Calculated properties

compound, system, method, remark, "binding energy of occupied level 25, counted from the highest, with levels of like energy grouped [eV]", "binding energy of occupied level 26, counted from the highest, with levels of like energy grouped [eV]", "binding energy of occupied level 27, counted from the highest, with levels of like energy grouped [eV]", "binding energy of occupied level 28, counted from the highest, with levels of like energy grouped [eV]", "binding energy of occupied level 29, counted from the highest, with levels of like energy grouped [eV]", "binding energy of occupied level 30, counted from the highest, with levels of like energy grouped [eV]"
gaseous IrCp(vtms)(CO), name: carbonyl(cyclopentadienyl)(vinyltrimethylsilane)iridium, G0W0@ωB97X-D3(BJ)//ωB97X-D3(BJ), not checked against measurements, 18.8, 21.9, 22.6, 23.0, 23.5, 27.5